DFT results

Mo₂CoB₂ (Immm, No. 71)
functional: DFT-r2SCAN
mean linear thermal expansion at 300 K: 5.8 ppm/K
mean linear thermal expansion from 300 to 1000 K: 7.0 ppm/K
fully quasi harmonic thermal expansion at 300 K: 6.0 ppm/K
electrons part of thermal expansion: 0.1 ppm/K
mean Gruneisen parameter at 300 K: 1.73
thermal pressure at 300 K: 5.6 MPa/K

SrCa4(PO4)3F (P63), at 300 K
functional: DFT-r2SCAN
median free path (heat carriers): 11 nm
median speed (heat carriers): 3.2 km/s
median lifetime (heat carriers): 3.6 ps

ReTeS (F4̄3m, No. 216)
functional: DFT-r2SCAN
largest longitudinal e: 0.08 C/m²
largest longitudinal d: 0.7 pC/N
largest shear d: 1.2 pC/N
size of hydrostatic d: 0.0 pC/N
largest longitudinal g: 5.1 mV m/N
largest thickness coupling k2: 0.0 %

RhSbSe (P2₁3, No. 198)
functional: HSE06+SOC
undoped Seebeck coefficient with scattering by density of states (600 K): 841 μV/K
undoped Seebeck coefficient with scattering by density of states (900 K): 514 μV/K